| crystal | symmetry | system | method | remark | E$_{surf}$ [J m⁻²] |
|---|---|---|---|---|---|
| PbCdTe$_2$(11$\bar{2}$0) | R$\bar{3}$m | 4.4 Å thin film | DFT-LDA | doubtful: it includes the strain energy of another functional's geometry | 0.27 |
| B11 ZrAg(100) | P4/nmm | 5.2 Å thin film | PET-OMat-S (machine-learned potential) | - | 1.52 |